Calculations on a (110) film of Cu (about 10 Å thick, with Ni for the outermost Cu) with DFT (PBE) yield a magnetic moment of 0.09 μB/atom.
Calculations on a two-dimensional (2D) nanosheet of S3 Sb4 Te3 with DFT (PBEsol) yield a calculated widest gap near the Fermi level of 0.774 eV and a calculated gap between filled and empty levels of 0.774 eV.
With rev-vdW-DF2, we obtain for a C atom occupying a N lattice site in zirconium(III) nitride in Cmcm (under -1.5% of biaxial strain in the (11-20) plane, 25% C) a density of states within about 0.4 eV of the Fermi level of 0.261 states/eV per atom.
With PBE+D3, we obtain for the (11-20) face of Al1 Cd1 In1 O4 in R3m (8.3 Å film) (remark: doubtful: it includes the strain energy of another functional's geometry) a surface energy of 1.14 J/m2.
With DFT (PBEsol), we obtain for TiMoN in I-4m2 a volume of 11.7 Å³/atom.
Calculations on In substituting for Cd (site 1 of 2) in Cd2TiSnO6 in R3 (1 in 8) with DFT (PBEsol) yield a substitution energy of -0.06 eV.
Calculations on Al2 N1 P1 in R-3m with DFT (PBE) yield a lattice constant a of 3.176 Å, a lattice constant c of 16.63 Å, a density of 3.392 g/cm³, a mean distance to the nearest neighbour of 2.239 Å and a shortest distance between two atoms of 2.172 Å.
With DFT (LDA), we obtain for Y2AsPO8 in I-4m2 a volume of 12.2 Å³/atom.